We ran DFT-r2SCAN on a (11-20)-oriented PtCu4Ga surface (No. 164) (6.2 Å thin film) and found that its N(E) within ~0.2 eV of E_F is 0.351 states/eV per atom. We ran rev-vdW-DF2 on FeTaTe3 (No. 11) and found that its N(E) within ~0.2 eV of E_F is 0.545 states/eV per atom, its degree of spin polarisation around E_F is 9.33 % and its largest on-site spin moment is 1.973 μB. When the (110) surface of V8Ru (I4/mmm) (12.6 Å film) is calculated with MS-PBEl, the N(E) within ~0.2 eV of E_F is 1.263 states/eV per atom. When a (100) surface slab of ZrAu2 (slab thickness of about 7 Å) is calculated with DFT-HSE06, the N(E) within ~0.2 eV of E_F is 0.515 states/eV per atom. We ran HISS on a (11-20)-oriented Ba2RhNi surface (No. 160) (8.5 Å thin film) and found that its N(E) within ~0.2 eV of E_F is 0.375 states/eV per atom, its degree of spin polarisation around E_F is -1.49 % and its largest on-site spin moment is 0.978 μB. When a (10-10)-oriented MoNiAs surface (No. 189) (15.5 Å thin film) is calculated with r²SCAN+rVV10, the N(E) within ~0.2 eV of E_F is 0.697 states/eV per atom. We ran BEEF-vdW on the (110) surface of La3Zn2Al (P4/mmm) (7.8 Å film) (remark: doubtful) and found that its N(E) within ~0.2 eV of E_F is 0.964 states/eV per atom. We ran DFT-PBEsol on a (100) surface slab of ZrCoPt2 (~8 Å slab cut parallel to the {110} planes of the tetragonal parent structure) and found that its N(E) within ~0.2 eV of E_F is 0.920 states/eV per atom, its degree of spin polarisation around E_F is -38.47 % and its largest on-site spin moment is 1.789 μB. When a (100) surface slab of Ta2WTiC4 (thickness ≈ 9 Å, V substituted for the outermost Ti) is calculated with MS-B86bl, the N(E) within ~0.2 eV of E_F is 0.411 states/eV per atom. When Pd2InGa (No. 194) is calculated with DFT-HSE06, the N(E) within ~0.2 eV of E_F is 0.228 states/eV per atom. When a (100)-oriented Sc2MoGa5 surface (No. 107) (15.3 Å thin film) is calculated with vdW-DF-C09, the N(E) within ~0.2 eV of E_F is 0.529 states/eV per atom. We ran DFT-r2SCAN on a (101) surface slab of Ti3MoCo2 (thickness ≈ 9 Å, indexed as {310} in the underlying cubic cell, Ir substituted for the outermost Co) and found that its N(E) within ~0.2 eV of E_F is 0.704 states/eV per atom, its degree of spin polarisation around E_F is 32.09 % and its largest on-site spin moment is 1.431 μB. When a sheet of SnSb3Te6 (Cm) (2 layers) is calculated with r²SCAN+D3(BJ), the N(E) within ~0.2 eV of E_F is 0.338 states/eV per atom. We ran DFT-HSE06 on the (010) surface of Pd2NiTe2 (Ibam) (11.3 Å film) and found that its N(E) within ~0.2 eV of E_F is 0.383 states/eV per atom. We ran DFT-PBEsol on a (11-20)-oriented ZrTiNb2N4 surface (No. 156) (7.5 Å thin film) and found that its N(E) within ~0.2 eV of E_F is 0.701 states/eV per atom. When a (10-10)-oriented Au2Cu3InSn6 surface (No. 164) (11.2 Å thin film) is calculated with DFT-PBEsol, the N(E) within ~0.2 eV of E_F is 0.397 states/eV per atom. We ran DFT-PBEsol on a (101)-oriented Ba3Ti2O6 surface (No. 139) (7.8 Å thin film) and found that its N(E) within ~0.2 eV of E_F is 0.678 states/eV per atom. We ran DFT-PBEsol on a (101)-oriented W5Ir4Ni surface (No. 123) (10.8 Å thin film) and found that its N(E) within ~0.2 eV of E_F is 0.771 states/eV per atom. When a (100)-oriented YZrAs surface (No. 129) (6.1 Å thin film) is calculated with DFT-PBEsol, the N(E) within ~0.2 eV of E_F is 1.250 states/eV per atom. When Zr3ZnO (No. 63) is calculated with HSE03, the N(E) within ~0.2 eV of E_F is 0.511 states/eV per atom. We ran HSE12s on the (11-20) surface of CaYPd4Al2 (P-6m2) (10.8 Å film) and found that its N(E) within ~0.2 eV of E_F is 0.459 states/eV per atom. When a (11-20)-oriented LaAuAs surface (No. 156) (4.4 Å thin film) is calculated with MS-PBEl (remark: doubtful), the N(E) within ~0.2 eV of E_F is 0.644 states/eV per atom. We ran DFT-r2SCAN on a (010)-oriented Mg3LaY2Ir3 surface (No. 38) (18.8 Å thin film) and found that its N(E) within ~0.2 eV of E_F is 0.448 states/eV per atom. When a (10-10)-oriented Sc3PtZn3Si2 surface (No. 189) (11.3 Å thin film) is calculated with DFT-r2SCAN, the N(E) within ~0.2 eV of E_F is 0.368 states/eV per atom.